[r2SCAN+rVV10] La6Bi2TeSe3 in #12: electronic density of states at the Fermi level N(E_F) = 0.44 per eV per atom